- BaSc2Se4 [Cmcm]: evGW0 from r²SCAN evGW0 direct band gap 2.56 eV
- marcasite-type FeSe2 [Pnnm]: evGW0 from PBE evGW0 direct band gap 0.82 eV
- Au2BaO4 [I4_1/a]: evGW0 from PBE evGW0 direct band gap 3.21 eV
- IrLiS2 [P3m1]: evGW0 from r²SCAN evGW0 direct band gap 2.34 eV
- N5ScTi3 [Cm]: evGW0 from r²SCAN evGW0 direct band gap 2.73 eV
- CsF10Sb3 [C2/m]: evGW0 from PBE evGW0 direct band gap 4.04 eV
- elpasolite-type AlF6NaRb2: evGW0 from PBE evGW0 direct band gap 12.60 eV
- AsHSi [R3]: evGW0 from PBE evGW0 direct band gap 3.64 eV
- BrLaO4Se [C2/m]: evGW0 from r²SCAN evGW0 direct band gap 6.54 eV
- K4BeP2 [R-3m]: evGW0 from r²SCAN evGW0 direct band gap 2.67 eV
- BCaH5 [Pmn2_1]: evGW0 from PBE evGW0 direct band gap 6.62 eV
- CaCl5RbSr [Ima2]: evGW0 from r²SCAN evGW0 direct band gap 9.14 eV